## monoclinic HfO2 in P2_1/c, Hf-site Au (Au_Hf), -3 charge state, Au relaxes to an interstitial-like position next to the vacated site
r2SCAN results
d(Au–O) for the 4th closest O atom among the neighbours of Au and of its initial site: 2.67 Å
longitudinal spring constant between gold and its 4th nearest oxygen atom among the neighbors of its relaxed and initial positions: 1.9 eV/Å²
d(Au–O) for the 5th closest O atom among the neighbours of Au and of its initial site: 3.09 Å
longitudinal spring constant between gold and its 5th nearest oxygen atom among the neighbors of its relaxed and initial positions: 0.2 eV/Å²
d(Au–O) for the 6th closest O atom among the neighbours of Au and of its initial site: 3.23 Å
longitudinal spring constant between gold and its 6th nearest oxygen atom among the neighbors of its relaxed and initial positions: -0.3 eV/Å²